PBEsol predicts that PdAu2Sn2Sb2 (C2/m) has a lowest zone-centre optic mode frequency (negative when imaginary) of 37.03 cm⁻¹.